Simulation summary

At the PBE level, MgZnO2 in P-6m2 shows an energy of formation of -2.0 eV/atom.
According to PBE0@PBE, Y₂GaN₃ in P3m1 has a theoretical band gap of 2.6 eV.
At the PBE level, Ba₂SbTaS₆ in R3̄ shows an energy of formation of -1.2 eV/atom.
At the PET-OMat-S (machine-learned potential) level, CrWO₆ in P4/mmm shows a volume of 14 Å³/atom.
At the rigid-ion Morse (force field) level, brookite titanium(IV) oxide ((001) biaxial strain, ε = +2.4%) shows an energy relative to the unstrained cell of 13.87 meV/atom and a mean in-plane stress, positive in tension of 8.370 GPa.
According to PBE, potassium lutetium sulfide in R3̄m has a lowest optical phonon at the zone centre (negative if imaginary) of 93.90 cm⁻¹, a mean electronic relative permittivity of 4.875, a long-wavelength refractive index (mean over directions) of 2.208 and a birefringence (extraordinary less ordinary index) of -0.293.
According to PBEsol, Nb2CAl MAX phase in P63/mmc has a volume of 14 Å³/atom.
According to r2SCAN+D4, InMg₁₄Sb in P6̄m2 has a density of states within about 0.4 eV of the Fermi level of 0.375 states/eV per atom.